First-principles data

According to DFT (r2SCAN), rhombohedral Mn3CuSi4 (No. 146) has a maximum local magnetic moment of 1.51 μ_B, a saturation magnetic polarisation J_s of 0.52 T, a magnitude of the spin polarisation of the Fermi-level density of states of 31 % and a lowest energy among non-FM spin configurations, referenced to FM of 25 meV per magnetic atom.
According to r2SCAN+U, triclinic Mn7O12 (No. 2) has a maximum local magnetic moment of 4.10 μ_B, a saturation magnetic polarisation J_s of 1.41 T and a lowest energy among non-FM spin configurations, referenced to FM of 1.4 meV per magnetic atom.